DFT results

[r2SCAN+rVV10] Pt3NiCaS5O3 [No. 8] (remark: not the ground state): largest local magnetic moment (spin contribution) = 1.442 Bohr magnetons
[r²SCAN] CdCN2 [No. 166], under biaxial strain of -1.6% in the (0001) plane: electron band mass = 0.70 m_e
[r²SCAN] CuNiPdY3Si3 [No. 174], under biaxial strain of -1.2% in the (0001) plane: V/N = 17.4 Å^3/atom
[MS0] TaK2Br6 [No. 225], uniaxial strain ∥ [110]: +2.4%, transverse dimensions constant: average DOS within approximately ±0.2 eV of the Fermi level = 1.030 states/eV per atom
[OFR2] ZrSrN2 [No. 122]: calculated VBM–CBM gap = 2.32 eV
[r2SCAN+D3(BJ)] C28H22O2S4 [No. 14], under 1 GPa (remark: without LO-TO splitting): highest Γ-point phonon frequency = 3251 1/cm
[PBEsol+DMFT] VHfSeTe3 [No. 6], lattice fixed to that of HfNbSeTe3: largest persistent d-electron local moment in the paramagnet = 1.523 Bohr magnetons, largest instantaneous d-shell moment m_inst = 2.295 Bohr magnetons, quasiparticle mass enhancement = 2.688
[r²SCAN] Sn2CrO6 [No. 136], ε_[110] = -0.8%, uniaxial: ⟨ε⊥⟩ = 0.129 %
[PET-OMat-S (machine-learned potential)] HfAl2SrO6 [No. 187] (remark: without LO-TO splitting): highest Γ-point phonon frequency = 757 1/cm
[PBEsol] Pd2PuSi2 [No. 139], under biaxial strain of +2.4% in the (110) plane: lattice constant a = 4.016 angstrom, length of lattice vector c = 10.49 angstrom, ρ_calc = 10.08 g/cc, mean distance to the closest neighbouring atom = 2.540 angstrom, min. Si–1NN distance = 2.376 angstrom, maximum first-shell Si–neighbour separation r_max = 2.468 angstrom
[r²SCAN] TiWSi4 [P4/nmm]: ρ_calc = 6.938 g/cc, mean distance to the closest neighbouring atom = 2.607 angstrom, lattice constant a = 3.197 angstrom, length of lattice vector c = 16.11 angstrom, average of the 10 shortest interatomic distances from the Ti site = 2.673 angstrom
[PET-OMat-S (machine-learned potential)] NiAuAgSb [No. 156] (remark: without LO-TO splitting): highest Γ-point phonon frequency = 226 1/cm
[HSE06] MgPbS2 [No. 59], lattice fixed to that of BaMgS2: calculated lowest direct band-gap energy E_dir = 2.574 eV
[LDA] RuCaC [No. 129]: average DOS within approximately ±0.2 eV of the Fermi level = 0.421 states/eV per atom
[LDA] CaHfN2 [Imma], P-1 order: calculated VBM–CBM gap = 0.00 eV
[WC] ZnCu2Ca2O2S2 [No. 139], under biaxial strain of -3% in the (100) plane: calculated lowest direct band-gap energy E_dir = 1.455 eV
[PBEsol+SOC] Pt3MnSe8 [No. 12]: magnetic moment = 0.24 Bohr magnetons per atom
[HSE06] Ga6NP4As [No. 156], under 10 GPa (remark: doubtful: the run may have ended in a false, metastable or unconverged electronic or spin state): calculated VBM–CBM gap = 0.21 eV
[r2SCAN+rVV10] Mo2WS2Se2Te2 [No. 156], P3m1-type order, 0% pairs of dissimilar atoms: calculated VBM–CBM gap = 0.00 eV
[PBEsol] CdGePAs [No. 24]: V/N = 23.5 Å^3/atom
[HSE06] V3CrP4 [No. 6], under biaxial strain of -1% in the (001) plane: elastic strain energy = 2.556 meV atom⁻¹, direction-averaged in-plane stress σip (positive for tension) = -3.226 GPa
[HSE06] AlGaInScS6 [No. 146]: V/N = 19.7 Å^3/atom
[PBEsol] MnPdN2 [I-42d], on the lattice of MnNiN2: calculated VBM–CBM gap = 0.00 eV
[HSE06] AlPt5 [No. 123]: average DOS within approximately ±0.2 eV of the Fermi level = 0.762 states/eV per atom